Computed values

## La₂HfO₅ [No. 63]
r²SCAN results
number of 5d electrons per lanthanum atom in filled states: 1.2
mean energy of the filled lanthanum 5d states measured from the valence band edge: -2.01 eV
number of 4f electrons per lanthanum atom in filled states: 0.2
mean energy of the filled lanthanum 4f states measured from the valence band edge: -1.19 eV
number of 5d electrons per hafnium atom in filled states: 1.7
mean energy of the filled hafnium 5d states measured from the valence band edge: -2.35 eV

## Rb₃Ag₂FeCl₉ [No. 164]
r2SCAN+U+rVV10 results
number of 4p electrons per rubidium atom in filled states: 6.0
occupied Rb 4p band center relative to the Fermi level: -9.90 eV
number of 4d electrons per silver atom in filled states: 9.7
occupied Ag 4d band center relative to the Fermi level: -3.21 eV
number of 3d electrons per iron atom in filled states: 5.8
occupied Fe 3d band center relative to the Fermi level: -6.79 eV

## V₄FeGaC₂ [No. 187]
r²SCAN results
number of 3d electrons per vanadium atom in filled states: 3.9
occupied V 3d band center relative to the Fermi level: -2.54 eV
number of 3d electrons per iron atom in filled states: 6.6
occupied Fe 3d band center relative to the Fermi level: -2.74 eV
number of 4s electrons per gallium atom in filled states: 1.1
occupied Ga 4s band center relative to the Fermi level: -6.59 eV

## Cs2CdZnCl6 [Fm-3m]
r2SCAN+rVV10 results
number of 3p electrons per chlorine atom in filled states: 5.7
mean energy of the filled chlorine 3p states measured from the valence band edge: -1.23 eV

## Eu2TlIn3 [P3m1]
r²SCAN results
number of 5d electrons per europium atom in filled states: 1.6
occupied Eu 5d band center relative to the Fermi level: -2.86 eV
number of 4f electrons per europium atom in filled states: 6.9
occupied Eu 4f band center relative to the Fermi level: -0.40 eV
number of 6s electrons per thallium atom in filled states: 1.2
occupied Tl 6s band center relative to the Fermi level: -7.13 eV

## K₃ZnH₅ [No. 140]
r²SCAN results
number of 3p electrons per potassium atom in filled states: 6.0
mean energy of the filled potassium 3p states measured from the valence band edge: -13.06 eV
number of 3d electrons per zinc atom in filled states: 10
mean energy of the filled zinc 3d states measured from the valence band edge: -5.47 eV
number of 1s electrons per hydrogen atom in filled states: 1.6
mean energy of the filled hydrogen 1s states measured from the valence band edge: -1.48 eV

## ScSe₂ [No. 12]
r²SCAN results
number of 3d electrons per scandium atom in filled states: 1.6
number of 4p electrons per selenium atom in filled states: 4.6
mean energy of the filled selenium 4p states measured from the valence band edge: -2.44 eV

## BaNpO₃ [No. 221]
r2SCAN+U results
number of 2p electrons per oxygen atom in filled states: 4.9
mean energy of the filled oxygen 2p states measured from the valence band edge: -3.40 eV